BEEF-vdW on rev-vdW-DF2 geometries run on bare Cu(100), ordered monolayer of the thiol C6H6S (R-SH → RS* + ½ H2, R = phenyl), 4.51 molecules per nm², 2 per cell (remark: this kind of calculation missed its lab check; without the metal adatoms that real thiolates bind; such changes were mostly too negative) finished: ΔΦ = -1.35 eV